Computed values

WC gives Mn substituting for Fe in MgFe2O4 (P2/m) (1 in 8) a calculated largest energy gap near the Fermi level of 0.270 eV and a calculated highest occupied to lowest unoccupied eigenvalue gap of 0.094 eV.